DFT results

Compound  Symmetry  Case  Method  Result
tetragonal thulium oxyiodide  P4/nmm  iodine vacancy, in the growth that favours it most  r2SCAN+rVV10 with HSE06 band edges  charge-state +1 formation energy (EF at the VB maximum) -2.32 eV; charge-state 0 formation energy (EF at the VB maximum) 0.94 eV; charge-state -1 formation energy (EF at the VB maximum) 4.84 eV
trigonal BiGaO₆Te  P312  antimony substitutional on tellurium, in the growth that favours it most  r2SCAN with HSE06 band edges  charge-state 0 formation energy (EF at the VB maximum) 1.77 eV; charge-state -1 formation energy (EF at the VB maximum) 1.78 eV